Calculated properties

Crystal, Case, Theory, Remark, Result
the gas-phase dissociation CF3CH=CHF⁺ → CF3CHCF⁺ (rearranged) + H, "parent molecule: (E)-1,3,3,3-tetrafluoropropene", ωB97M-V//ωB97X-D3(BJ), not checked against measurements, dissociation energy at 0 K 1.03 eV
layered perovskite Sr₂TiO₄ (Ruddlesden-Popper type) with Pb occupying 1 of the Sr sites in every 4 formula units, "stress-free, space group Cm, the ideal Ruddlesden-Popper cell's axes a ≤ b", r2SCAN+rVV10, "not checked against measurements; the cell is polar, so this may be a frozen ferroelectric's response; includes local shifts around the defects", ionic polarization from formal charges 4.7 μC/cm²
clean Ru(0001) surface, "reaction [C5H6O2]H* + Ru(EtCp)(dmpd) → [C5H6O2]Ru(EtCp)* + Hdmpd (Ru(EtCp)(dmpd) = (2,4-dimethylpentadienyl)(ethylcyclopentadienyl)ruthenium) at a full inhibitor layer of acetylacetone (enol) (bound by Hacac → C5H7O2* + ½ H2; 2.5 per nm²), less one molecule per cell,, lateral cell area 1.57 nm², under 10 Pa of gas", transition-state theory on r2SCAN+rVV10, not checked against measurements; with estimated vibrations, log10 of the prefactor of the reaction from the adsorbed state in s⁻¹ (250 °C) 14.0; log10 of the rate constant of the reaction from the adsorbed state in s⁻¹ (250 °C) -7.9
NHN(ads) → NH(ads) + N(ads) on the Mo(111) surface, -, harmonic transition-state theory on RPBE//rev-vdW-DF2, -, "log10 of the forward rate constant in s⁻¹ (200 °C) 12.3; log10 of the forward rate constant in s⁻¹ (300 °C) 12.4; log10 of the forward rate constant in s⁻¹ (400 °C) 12.5; log10 of the backward rate constant in s⁻¹ (300 °C, per site at unit coverages) -4.2"
clean (100)-oriented TiN surface, "reaction Mo(NtBu)2(NMe2)2 → Mo(NtBu)2(NMe2)* + NMe2* (Mo(NtBu)2(NMe2)2 = bis(tert-butylimido)bis(dimethylamido)molybdenum) at a full inhibitor layer of butanethiol (bound by BuSH → C4H9S* + ½ H2; 5.6 per nm²), lateral cell area: 1.78 nm²", rev-vdW-DF2//r2SCAN+rVV10, "not checked against measurements; a surface atom is drawn up, over an unknown barrier; from a constrained structure, not a true saddle; its electronic state is in doubt; the reference layer relaxed to a lower form", "transition-state energy (relative to the separated reactants) 6.00 eV; activation barrier (from the adsorbed state) 6.50 eV; shift of the transition-state energy by the inhibitor (inhibited less uninhibited surface, each at its best site) 8.18 eV"
"initially bare bixbyite In2O3(111), after adsorbing 1.7 HF per nm²", "reaction HF(g) → HF(surface, split or whole), 1.78 nm² cell", HSE06//r2SCAN+rVV10, not checked against measurements, mean reaction energy (from zero up to this coverage) -1.74 eV; mean reaction energy (from 0.6 per nm² up to this coverage) -1.68 eV
isolated system of one neutral iron atom and one neutral bismuth atom, "lowest-energy state found, ratio of the interatomic potential to the unscreened nuclear repulsion", scalar-relativistic r2SCAN, "not checked against measurements; lacks spin-orbit coupling, which matters here", screening function (1.6 Å apart) 0.000727; screening function (1.8 Å apart) 0.000270; screening function (2 Å apart) 3.53e-05; screening function (2.2 Å apart) -8.1e-05; screening function (2.4 Å apart) -0.000125
H-terminated Ge(001)-(2×1) except at the reaction site, "reaction Cl* + H* → HCl(g) (recombinative desorption) with one atom from each of two neighbouring top atoms that aren't dimerised (GeH-Cl and SnH-H), 2.56 nm² slab cell", r2SCAN+rVV10, -, Cl-H distance at the transition state (a bond that the reaction forms) 1.39 Å; Sn-H distance at the transition state (a bond that the reaction breaks) 2.24 Å; Ge-Cl distance at the transition state (a bond that the reaction breaks) 2.85 Å; lower bound on the transition state's imaginary frequency 221 cm-1
amorphous InGaZnO_x (In/Ga/Zn molar ratio 10/1/1), "In atom (bonded to 6 O; 3.81 Å from the defect) at interstitial H (charge -1; as a hydroxyl; nearest metals In at 2.6 Å, Ga at 2.7 Å, In at 2.7 Å, In at 2.7 Å and In at 2.8 Å)", HSE06 on r2SCAN geometries, "such values missed their lab check, which had only other elements; a learned potential made the glass; it may ionize in a larger cell; metals trap two of the electrons, and in HSE06 such forms are almost never as stable as charge +1", quadrupole coupling C_Q of ¹¹⁵In 210 MHz
Si DB backed by three Si atoms near the Si(001)/HfO₂ interface, "0.7 Å into the Si from interface 2, the lower (001) face of Si against HfO2, total charge 0, reaction: Si-H → bare Si + H in a nearby bond", HSE06 + transition-state theory with a kT/h prefactor, one path at one site in one model; this method missed its lab check, log10 of the zero-point-corrected forward rate per second (at 125 °C) -10.5; log10 of the zero-point-corrected forward rate per second (at 400 °C) -0.7
gas-phase reaction La(EtCp)3 → La(EtCp)2 + EtCp, -, r2SCAN-D4//PBE0-D3(BJ), not checked against measurements, bond dissociation enthalpy at 298 K 393.9 kJ/mol
low-density a-InGaZnO₄ (ρ = 5.53 g/cm³), "Zn atom (with a share of the trapped electrons; neighbours O at 2.01, 2.01 and 2.06 Å; nearest metal Ga at 2.51 Å; 1.76 Å from the defect) at an O vacancy (charge 0; the missing O was bonded to 1 In, 2 Ga and 1 Zn; nearest metals Ga at 1.7 Å, Zn at 1.8 Å, In at 2.4 Å, Ga at 2.5 Å and Ga at 3.4 Å)", r2SCAN, a learned potential made the glass, gain of s electrons in the atom's sphere (relative to the same atom without the defect) 0.06
amorphous InGaZnO_x (In/Ga/Zn molar ratio 3/1/2), "Zn atom (bonded to 4 O; 3.96 Å from the defect) at an O vacancy holding one H (charge -1; as H on metal; the missing O was bonded to 2 In and 2 Zn; nearest metals In at 1.3 Å, In at 1.7 Å, In at 2.8 Å, Zn at 3.8 Å and Ga at 3.8 Å)", r2SCAN, "such values missed their lab check; a learned potential made the glass; metals trap two of the electrons, and in HSE06 such forms are almost never as stable as charge +1", quadrupole coupling C_Q of ⁶⁷Zn 30.3 MHz; field-gradient asymmetry η 0.86
clean W(110) surface, "reaction Mo(NtBu)2(NMe2)2 → Mo(NtBu)(NMe2)2* + NtBu* (Mo(NtBu)2(NMe2)2 = bis(tert-butylimido)bis(dimethylamido)molybdenum) at a full inhibitor layer of aniline (bound by aniline → C6H6N* + ½ H2; 2.0 per nm²), lateral cell area 1.48 nm², under 10 Pa of gas", transition-state theory on r2SCAN+rVV10, not checked against measurements; an unconfirmed saddle; with estimated vibrations, "log10 of the net rate per site in s⁻¹, ignoring competing reactions (150 °C) -21.6; log10 of the net rate per site in s⁻¹, ignoring competing reactions (250 °C) -18.8; log10 of the net rate per site in s⁻¹, ignoring competing reactions (350 °C) -16.8"
amorphous In-Zn-O with In:Zn = 1:2, "Zn atom (bonded to 4 O; 2.05 Å from the defect) at an O vacancy holding one H (charge -1; as H on metal; the missing O was bonded to 2 In and 2 Zn; nearest metals Zn at 1.9 Å, Zn at 2.0 Å, In at 2.2 Å, In at 2.4 Å and Zn at 3.3 Å)", r2SCAN, "not checked against measurements; a learned potential made the glass; it may ionize in a larger cell; metals trap two of the electrons, and in HSE06 such forms are almost never as stable as charge +1; without the cell's charged background, about 0.2 eV higher per unit of positive charge; with the core hole its sign may differ", initial-state Zn 1s binding-energy shift (relative to its element's mean in the defect-free film) 0.29 eV; initial-state Zn 1s binding-energy shift (relative to the same atom without the defect) 0.12 eV
gas-phase dissociation GeHEt2⁻ → GeEt2 + H⁻, -, ωB97M-V//ωB97X-D3(BJ), not checked against measurements, dissociation energy at 0 K 2.85 eV